r²SCAN+rVV10 run on BaGd2Se4 in Pnma, orthorhombic, T/K = 300 finished: phonon thermal conductivity = 2.2 W m⁻¹ K⁻¹, isotope-pure lattice thermal conductivity (LTC) = 2.2 W m⁻¹ K⁻¹, polycrystalline lattice thermal conductivity (100 nm grain size) = 1.6 W m⁻¹ K⁻¹, lattice component of thermal diffusivity = 1.6 mm²/s, isochoric volumetric heat capacity = 1.37 MJ/(m³ K), heat-capacity-weighted mean anharmonic linewidth relative to frequency (%) = 1.2
DFT (r2SCAN) run on CsGa3 in I-4m2, tetragonal, T/K = 300 finished: a-axis phonon thermal conductivity κ_ph = 1.5 W m⁻¹ K⁻¹, κ_L,b = 1.5 W m⁻¹ K⁻¹, κ_L along c = 1.6 W m⁻¹ K⁻¹
DFT (r2SCAN) run on B-type Dy2O3, T/K = 300 finished: a-axis phonon thermal conductivity κ_ph = 3.6 W m⁻¹ K⁻¹, κ_L,b = 4.2 W m⁻¹ K⁻¹, κ_L along c = 3.4 W m⁻¹ K⁻¹
DFT (r2SCAN) run on ScSbO4 in Cmmm, orthorhombic, T/K = 600 finished: a-axis phonon thermal conductivity κ_ph = 14 W m⁻¹ K⁻¹, κ_L,b = 9.2 W m⁻¹ K⁻¹, κ_L along c = 23 W m⁻¹ K⁻¹